Within DFT (r2SCAN), Ca2Au15Sn2 in R-3m is found to have a density of states at the Fermi energy of 0.33 per eV per atom. Within DFT (r2SCAN), the Li-Rh-Pd-In compound LiRhPdIn in #216 is found to have a density of states at the Fermi energy of 0.26 per eV per atom. the Ni-Pd-Au compound NiPdAu in #129 was studied in DFT (r2SCAN), where its density of states at the Fermi energy equals 0.54 per eV per atom. Within r2SCAN+rVV10, rock-salt HoTe in Fm-3m is found to have a density of states at the Fermi energy of 0.53 per eV per atom. the Nb-V-Mn compound NbVMn4 in #216 was studied in DFT (r2SCAN), where its density of states at the Fermi energy equals 0.71 per eV per atom. Within DFT (r2SCAN), Ta2MnRh9 in P4/mmm is found to have a density of states at the Fermi energy of 0.71 per eV per atom. Within DFT (r2SCAN), the Ba-Ag compound BaAg2 in #191 is found to have a density of states at the Fermi energy of 0.34 per eV per atom. Within DFT (r2SCAN), titanium tantalum carbide (Ti4TaC5) in #87 is found to have a density of states at the Fermi energy of 0.20 per eV per atom. gallium chromium vanadium selenide (GaCr2V2Se8) in #44 was studied in DFT (r2SCAN), where its density of states at the Fermi energy equals 0.12 per eV per atom. Within DFT (r2SCAN), Mg2Cu in Fddd is found to have a density of states at the Fermi energy of 0.28 per eV per atom. Within DFT (r2SCAN), Er2Pt in Pnma is found to have a density of states at the Fermi energy of 0.83 per eV per atom. the Sc-Hf-Zr compound Sc4Hf4Zr in #12 was studied in DFT (r2SCAN), where its density of states at the Fermi energy equals 0.94 per eV per atom. the Ca-Pt-Bi compound Ca6PtBi2 in #189 was studied in r2SCAN+rVV10, where its density of states at the Fermi energy equals 0.45 per eV per atom. Within DFT (r2SCAN), Sc6Ni5Ge in Immm is found to have a density of states at the Fermi energy of 0.67 per eV per atom. Within DFT (r2SCAN), Zr5NbC6 in C2/m is found to have a density of states at the Fermi energy of 0.18 per eV per atom. Within DFT (r2SCAN), barium mercury fluoride (BaHg4F12) in #229 is found to have a density of states at the Fermi energy of 0.29 per eV per atom.